| compound | case | method | remark | quadrupole coupling C_Q of ¹⁷O [MHz] |
|---|---|---|---|---|
| a-InGaZnO4 at a low density of 5.53 g/cm³ | O atom (bonded to 1 In, 1 Ga and 2 Zn; 3.14 Å from the defect) at an O vacancy holding two H (charge +2; as one H on metal and a hydroxyl; the missing O was bonded to 4 In; nearest metals In at 2.3 Å, In at 2.3 Å, In at 2.3 Å, In at 2.6 Å and Ga at 3.6 Å) | LAK on r2SCAN geometries | such values missed their lab check; a learned potential made the glass | -3.02 |